Simulation summary

Crystal & Space group & Case & Theory & Remark & Result \\
\hline
Co$_{2}$Ni$_{5}$Pd$_{2}$ & C2/m & - & HSE06 & doubtful: the cell isn't fully relaxed & net magnetization 1.0 μ_B/atom \\
CuF$_{6}$Ni & R$\bar{3}$ & (11$\bar{2}$0) surface plane, slab thickness = 12.2 Å & HSE06 & doubtful & highest spin magnetic moment among all atomic sites 2.180 μB \\
Ni$_{2}$Pd & Immm & (100) surface plane, slab thickness = 5.2 Å & MACE-MPA-0 (machine-learned potential) & - & surface energy σ 2.0 J/m² \\
O$_{4}$SiZr & I4$_{1}$/amd & substitutional Ta on the Zr site, 1/8 substitution & AM05 & - & net spin magnetic moment per cell 0.999 μB; highest spin magnetic moment among all atomic sites 0.693 μB \\
CdK2CsF5 & Immm, #71 & point defect Vac_F (q = 0) (next to 2 Cd), 36-atom host supercell & HISS & - & calculated max. energy gap near E$_{F}$ 4.549 eV; calculated energy gap between occupied and unoccupied states 1.671 eV; net spin magnetic moment per cell 1 μB; highest spin magnetic moment among all atomic sites 0.062 μB \\
RhPt5 & P4/mmm & (110) surface, 3.9 Å film & r2SCAN & doubtful & electronic density of states near the Fermi level (within about 0.2 eV) 1.540 states/eV per atom \\
GaRhSb & F$\bar{4}$3m & neutral Rh on the Sb site, 24 atoms/cell & vdW-DF-C09 & - & electronic density of states near the Fermi level (within about 0.4 eV) 0.477 states/eV per atom \\
CoSe2 & P-3m1 & sheet, 1 layer & r2SCAN & - & electronic density of states near the Fermi level (within about 0.2 eV) 0.684 states/eV per atom \\